Calculated properties

| compound | space group | theory | Curie Weiss temperature [K] |
|---|---|---|---|
| FeMo2S4 | C2/c | r2SCAN | -295 |